Simulation summary

r2SCAN run on Cu2ZrGeO6 (space group P-1) finished: formation energy = -1.9 eV per atom
r2SCAN run on CsSi (space group I4_1/acd) finished: formation energy = -0.2 eV per atom
r²SCAN+U run on La4NiMn3O12 (space group P-1) finished: formation energy = -2.9 eV per atom
r2SCAN run on Hf3In2Ga (space group Pmm2) finished: formation energy = -0.3 eV per atom
r²SCAN+rVV10 run on Ta2VBi (space group R-3m) finished: formation energy = 0.1 eV per atom
r²SCAN+rVV10 run on zinc-blende TlSb finished: formation energy = 0.1 eV per atom
r2SCAN run on YCr (space group Pbcm) finished: formation energy = 0.1 eV per atom
r²SCAN+rVV10 run on CuTi2SbO6 (space group P1) finished: formation energy = -2.4 eV per atom
r2SCAN run on TmCrGe (space group P4/nmm) finished: formation energy = -0.6 eV per atom
r2SCAN run on SrNbWTe5 (space group P-1) finished: formation energy = -0.7 eV per atom
r2SCAN run on MgNiAl5 (space group P4/mmm) finished: formation energy = -0.2 eV per atom
r2SCAN run on Ti3HgC2 (space group P63/mmc) finished: formation energy = -0.8 eV per atom